Calculated properties

Compound; System; Functional; Result
δ′-NbN(10-10); d_slab = 7.5 Å; PET-OMat-S (machine-learned potential); surface energy per unit area 1.61 J m-2
HfCd; (110) film, about 9 Å thick ({100} on the underlying cubic axes); DFT (PBEsol); electron work function 3.81 eV